DFT results

Compound  Space group  System  Method  Remark  Result  experimental value
In$_{2}$GaP$_{3}$ (indium gallium phosphide)  I$\bar{4}$m2, no. 119  -  LDA  -  theoretical band gap E$_{g}$ 0.71 eV  -
Ga2AsSb  P3m1  -  PBEsol  -  formation energy -0.18 eV/atom  -
wurtzite BeTe  P63mc  -0.75% biaxial strain in the (0001) plane  HSE06@PBE  doubtful: the step to a band edge, which was taken from another method's bands, may not hold here  theoretical band gap E$_{g}$ 2.75 eV  unstrained BeTe (F-43m): band gap = 2.8 eV
Al$_{2}$PSb  P$\bar{4}$m2, no. 115  sheared by +3.6% between the [110] and [001] axes  PBEsol  without LO-TO splitting  highest Γ-point phonon frequency 385 1/cm  -
HfSeTe  -  two-dimensional crystal, biaxially strained in plane by +2%  PBEsol  -  electron work function 4.76 eV  -
Pd$_{8}$PI  P$\bar{4}$, no. 81  [110] axis strained by +2%, remaining dimensions unchanged  PBE  -  theoretical band gap E$_{g}$ 0.00 eV  -
Ni$_{3}$GeO$_{5}$  P4/nmm, no. 129  -  PBE+U  -  average volume per atom 11.2 Å³/atom  -
BaSrBiCl (barium strontium bismuth chloride)  P4/mmm, no. 123  -  PBEsol  -  K$_{0}$ 29 GPa  -